First-principles data

## cubic Y2O3 (Ia-3), Hf on Y's site next to interstitial O, charge 0, spin 1/2, on the Y site with 6 O at a mean 2.28 Å, about C1 symmetry, nucleus: Y with 7 O at 2.24 to 2.49 Å, 2.29 Å from the atom with the most spin
DD-PBE0 on HSE06 geometries results
remark: this charge is never the stable one; the isotropic part lacks core polarization
A_iso(⁸⁹Y): 7.99 MHz
axial component b of the ⁸⁹Y hyperfine tensor (where A∥ = a + 2b): -0.67 MHz